optB88-vdW run on tetragonal AgPd5InSb in I4mm finished: density of states within about 0.4 eV of the Fermi level = 0.429 states/eV per atom
HSE06+D3(BJ) run on HfZrTaS6 in P312, neutral Zr interstitial, 27-atom cell finished: density of states within about 0.4 eV of the Fermi level = 0.313 states/eV per atom
HSE06 run on hexagonal Au2Zn3Sn2 in P63/mmc finished: density of states within about 0.4 eV of the Fermi level = 0.289 states/eV per atom
r²SCAN+D3(BJ) run on monoclinic Hf2VSnSe8 in P2/m (remark: not the ground state) finished: lattice constant a = 6.083 Å, lattice constant b = 7.496 Å, lattice constant c = 6.399 Å, density = 6.593 g/cm³, mean distance to the nearest neighbour = 2.595 Å, β of the conventional cell = 90.72 °
GGA-PBEsol run on cubic CoPtSi in F-43m finished: elastic constant C44 = 60.99 GPa, Poisson's ratio (Hill average) = 0.341, longitudinal speed of sound in a polycrystal = 5.318 km/s, transverse speed of sound in a polycrystal = 2.613 km/s, elastic Debye temperature = 366.9 K
MACE-MPA-0 (machine-learned potential) run on VNiSi in Pnma, (010) surface, 3.5 Å film finished: surface energy = 2.25 J/m2
vdW-DF-cx run on Rb2ReCl6 in Fm-3m (remark: not the ground state) finished: largest spin moment on one atom = 2.150 μB
vdW-DF-C09 run on Sr2HfPbO6 in P21/c, (010) surface, 8.8 Å film (remark: doubtful: it includes the strain energy of another functional's geometry) finished: surface energy = 1.43 J/m2
GGA-PBEsol run on rhombohedral Cu3Si2(10-11) slab in R-3m, slab thickness = 9.3 Å finished: density of states within about 0.2 eV of the Fermi level = 0.327 states/eV per atom
PBEsol+DMFT run on hexagonal PdNi5 in P-6m2 finished: largest lasting moment of a d shell in the paramagnet = 0.470 μB, largest instantaneous moment of a d shell = 1.049 μB, mass enhancement of the quasiparticles = 2.554
r²SCAN run on AlGe9Si2 in P1, middle pair finished: lattice constant a = 7.948 Å, lattice constant b = 7.991 Å, lattice constant c = 10.61 Å, shortest distance between the two Al atoms = 3.863 Å
r²SCAN+D3(BJ)-ATM run on Zn2SiO4-V in Imma, Ga substituting for Zn (site 2 of 3), 1 in 8 finished: substitution energy = 1.79 eV
OFR2 run on hexagonal ScNi6Si6 in P6/mmm finished: density of states within about 0.4 eV of the Fermi level = 0.490 states/eV per atom
PET-OMAD-S (machine-learned potential) run on cubic Ba3BiO in Pm-3m, point defect In_Bi, on 1 of 8 sublattice sites finished: substitution energy = 1.07 eV
BEEF-vdW run on Au3In5Sn, thin film exposing the (010) face, t_film ≈ 14 Å, surface ∥ parent {110}_cubic, outermost In → Sb finished: work function = 4.49 eV
OFR2 run on trigonal IrAl2 in P31m, point defect Sn_Al (13-fold site), on 1 of 36 sublattice sites finished: density of states within about 0.4 eV of the Fermi level = 0.239 states/eV per atom